Computed values

an O vacancy near the interface of amorphous HfO2 on monolayer WS2, 1.1 Å into the amorphous HfO2 from interface 1 by TASK (remark: one site in one model; one charge is only metastable; the defect moves or rebonds away from this site; a lower structure may be missing; the same calculation in HSE06 missed its lab check) => E_t − E_V (+2/+1, ML WS₂) 3.73 eV